When SiGe (F-43m) (on the lattice of SiSn) is calculated with PBEsol, the shear modulus (Hill average) is 37.88 GPa, the Young's modulus (Hill average) is 68.73 GPa, the elastic constant C11 is 64.68 GPa, the elastic constant C12 is -3.35 GPa, the elastic constant C44 is 40.70 GPa and the Poisson's ratio (Hill average) is -0.093.
We ran PET-MAD-S 1.6 (machine-learned potential) on Al4C2Si (R3m) and found that its volume is 14 Å³ per atom.
We ran PET-OMAD-S (machine-learned potential) on In (Pm-3m) and found that its elastic constant C11 is 90.66 GPa, its elastic constant C12 is 18.74 GPa and its elastic constant C44 is -10.13 GPa.
When YGa3 (Pm-3m) is calculated with PBEsol (remark: doubtful), the mean Fermi velocity is 7.764 10⁵ m/s.